formula	case	functional	remark	Hirshfeld charge of the ruthenium atom in the product [e]
gas-phase reaction Ru(tmm)(CO)2 + Si(OH)(CH3)(OSiH3)2 → RuH(OSi(CH3)(OSiH3)2)(tmm)(CO)2	second reactant: a molecular model of a silanol beside a methyl; surface modeled: a low-k organosilicate; tmm: trimethylenemethane	ωB97X-D3(BJ)	a species has a lower, rearranged form; a species is a high-lying triplet, not what would really form	0.39